Computed values

[rev-vdW-DF2] pseudomorphic Rh/WC(0001) with a clean, W-terminated substrate (remark: the same calculation in r2SCAN+rVV10 missed its lab check on wetting): ΔE per atom for adding monolayer 1 from unstrained bulk metal (< 0 for wetting) = -0.96 eV, ΔE per atom for adding monolayer 2 from unstrained bulk metal = 0.55 eV, ΔE per atom for adding monolayer 3 from unstrained bulk metal = 0.21 eV, surface energy change Δγ at 1 ML, with the film metal referenced to its bulk = -2.10 J/m2, binding energy per atom of the first monolayer relative to free atoms (positive = bound) = 7.07 eV
[HSE06 on r²SCAN geometries] In-Ga-Zn oxide (amorphous, 2:1:1 metal atomic ratio), In atom (bonded to 6 O; to 5 O without the defect; 3.03 Å from the defect) at interstitial H (charge -1; as a hydroxyl; nearest metals Ga at 2.4 Å, In at 2.7 Å, In at 2.7 Å, In at 2.8 Å and In at 2.8 Å) (remark: such values missed their lab check, which had only other elements; a learned potential made the glass; metals trap two of the electrons, and in HSE06 such forms are almost never as stable as charge +1): ¹¹⁵In NQCC (C_Q) = -336 MHz
[LAK on r²SCAN geometries] amorphous InGaO_x (In/Ga = 3/1), O atom (bonded to 2 In and 1 Ga; 2.75 Å from the defect) at an O vacancy holding one H (charge +1; as H on metal; the missing O was bonded to 3 In and 1 Ga; nearest metals Ga at 1.8 Å, In at 2.3 Å, In at 2.4 Å, In at 2.8 Å and In at 3.7 Å) (remark: such values missed their lab check; a learned potential made the glass): ¹⁷O quadrupolar coupling constant C_Q = 3.91 MHz
[B2GP-PLYP-D3(BJ)//ωB97X-D3(BJ)] gas-phase ion-pair formation e⁻ + SiCl(NMe2)3 → SiCl(NMe2)2⁺ + NMe2⁻ + e⁻ (remark: not checked against measurements): thermochemical reaction threshold ΔE(0 K) = 9.44 eV